{"compound": "dimerized Si(100) (2×1) with a monolayer of Cl, one on each dimer atom", "system": "C atom (in C4H11O3P; bonded to 3 H and C) of reacted BuPO3H2 (bonded to the surface, from which Cl came loose), adsorbate coverage of 0.42 per nm²", "method": "HSE06 ΔSCF on r2SCAN+rVV10 geometries", "remark": "its lab check passed, but had no case like this; other products may be lower", "C 1s binding energy (referenced to the vacuum level of the adsorbate-free surface, calibrated to one measured line) [eV]": 290.24}
{"compound": "interstitial H in amorphous InGaZnO4 (cooled at 270 K/ps)", "system": "168-atom sample no. 7", "method": "DD-PBE0 + transition-state theory with r2SCAN prefactors", "remark": "a learned potential made the glass; the activation energy is too high, to judge by measurements", "Arrhenius pre-exponential of the diffusivity as log10(D0 in cm²/s), q = +1, T = 100–400 °C": -0.8}
{"compound": "Si2Cl6 on Ni/Si-terminated NiSi(111) with 7.8 preadsorbed Ni atoms/nm²", "system": "lateral cell area: 1.16 nm²", "method": "rev-vdW-DF2", "remark": "this method missed its lab check on clean surfaces; an adsorbed state may be short-lived", "chemisorption or physisorption energy (negative if bound) [eV]": -1.12}
{"compound": "gas-phase silylation MoH2(EtCp)2 + SiH4 → MoH2(EtCp)(SiH3) + EtCpH", "system": "EtCpH: 1-ethylcyclopentadiene", "method": "ωB97X-D3(BJ)", "Mo–C bond distance (reacting bond, first reactant) [angstrom]": 2.22, "Mayer bond order of the reacting Mo-C bond in the first reactant": 2.37, "first reactant's Hirshfeld charge on molybdenum [e]": 0.35, "reacting H-Si bond distance in reactant 2 [angstrom]": 1.48, "H–Si Mayer bond order in the second reactant (reacting bond)": 0.96}